DFT results

- VTaSi (space group #189): PBEsol+SOC net moment 0.24 μB/atom
- (1 0 0) Hf2ScSi2 surface (space group #127), 14.0 Å thin film: MACE-MPA-0 (machine-learned potential) surface energy 2.06 J/m2
- GaFe2CrC (space group #123), neutral Ga-on-Fe antisite defect (Ga_Fe), pure-element reservoirs, 30-atom supercell: r2SCAN+rVV10 defect formation energy 1.30 eV
- TiHfMnIn2S6 (space group #5): DFT-PBEsol largest spin moment on one atom 3.778 μB, energy of mixing from In2MnHf2S6 and In2MnTi2S6 in the C2/m structure 6.404 meV/atom
- (1 0 0) HgPtCs2Br6 surface (space group #139), 7.8 Å thin film: DFT (r2SCAN) electron affinity 4.04 eV
- Bi2S2Se (space group #71): MACE-MPA-0+D3(BJ) (machine-learned potential) volume 29.2 Å³/atom
- AgHg2AlS4 (space group I-42m), (100) surface, 11.5 Å film: HISS electron affinity 4.74 eV
- TiCaN2 (space group #59): HISS computed band gap 2.53 eV